V5W3Pd4 (Imm2, #44) | HISS (remark: doubtful: it includes the strain energy of another functional's geometry) | total energy with respect to the I4mm configuration with 50% unlike-atom pairs -79.45 meV per atom